When Ho4Zr3O12 (P-1) is calculated with HSE06 (remark: 4f levels left out), the theoretical energy band gap is 5.83 eV.
When Si2(CN2)N2 (Aea2) is calculated with r²SCAN, the theoretical energy band gap is 4.93 eV.